Computed values

crystal  system  functional  remark  result
bare TiN(100)  reaction C2H5S* → C2H4 + SH* at a full inhibitor layer of diethyl disulfide (bound by Et2S2 → 2 C2H5S*; 2.8 per nm²), 1.78 nm² cell  transition-state theory on rev-vdW-DF2//r2SCAN+rVV10  r2SCAN+rVV10 missed its lab check on layers' densities and losses; a lower path may exist; the loss may only thin the layer; with estimated vibrations  log10(r_net / s⁻¹) per site at 150 °C, competing reactions neglected -8.0; log10(r_net / s⁻¹) per site at 250 °C, competing reactions neglected -3.7; log10(r_net / s⁻¹) per site at 350 °C, competing reactions neglected -0.8; log10(r_net / s⁻¹) per site at 450 °C, competing reactions neglected 1.3
OH-terminated amorphous HfO₂ (6.7 OH nm⁻²)  tetrakis(dimethylamido)hafnium adsorbed on a full inhibitor layer of FC6H4NH2 (bound by FC6H4NH2 + OH* → C6H5NF* + H2O; 3.3 per nm²), surface cell area 1.19 nm²  transition-state theory on rev-vdW-DF2//r2SCAN+rVV10  not checked against measurements; one patch of a glass that a learned potential made; with estimated vibrations  E_a(molecular desorption, 250 °C) in the Arrhenius rate law 0.63 eV; log10 k_des (k_des in s⁻¹) for desorption of the intact molecule at 150 °C 11.6; log10 k_des (k_des in s⁻¹) for desorption of the intact molecule at 250 °C 13.0
bare (110) face of tungsten  reaction [C6H5N]H* + Hf(OiPr)4 → [C6H5N]Hf(OiPr)3* + iPrOH (Hf(OiPr)4 = tetraisopropoxohafnium) at a full inhibitor layer of aniline (bound by aniline → C6H6N* + ½ H2; 2.7 per nm²), supercell area 1.48 nm², p_gas = 10 Pa  transition-state theory on r2SCAN+rVV10  not checked against measurements; an unconfirmed saddle; with estimated vibrations  Arrhenius activation energy for reaction from the adsorbed state (250 °C) 0.80 eV; log10 of the prefactor of the reaction from the adsorbed state in s⁻¹ at 250 °C 10.3; log10 of the forward rate constant from the adsorbed state (s⁻¹) at 250 °C 2.6; decadic logarithm of the reverse reaction rate constant, k in s⁻¹, at 250 °C 6.2; decadic logarithm of the reaction probability per incident molecule at 250 °C -5.2
OH-terminated amorphous SiO₂ (4.1 OH nm⁻²)  MoO2Cl2 adsorbed on a full inhibitor layer of (dimethylamino)dimethyl(octyl)silane (bound by SiMe2(nOct)(NMe2) + H* → SiC10H23* + C2H7N; 2.8 per nm²), surface cell area 1.45 nm²  optB88-vdW//r2SCAN+rVV10  not checked against measurements; one patch of a glass that a learned potential made; the slab has a lower form  energy change on adsorption of the intact molecule (negative if bound) -0.84 eV